Simulation summary

## ZrTi4 (space group C2/m), Sc substituting for Ti, 1 in 24
TM results
DOS near EF (about ±0.4 eV): 1.548 states/eV per atom

## (0001)-oriented CuNi3Co3 surface (space group P63/m, hexagonal), 10.0 Å thin film
HSE06 results
remark: doubtful: it includes the strain energy of another functional's geometry
surface energy γ: 1.44 J m-2

## VTaN (space group P3m1, trigonal), bismuth at the tantalum position (Bi(Ta)), on 1 of 9 sublattice sites
PET-OMat-S (machine-learned potential) results
energy of substitution: 4.17 eV

## HgCd2Mg3Te6 (space group P3m1, trigonal)
r²SCAN results
cell parameter a: 4.612 Å
unit cell dimension c: 22.51 Å